Simulation summary

1. Bi2CoMnO6 (space group C2/c): r2SCAN+U volume per atom 11.9 A^3/atom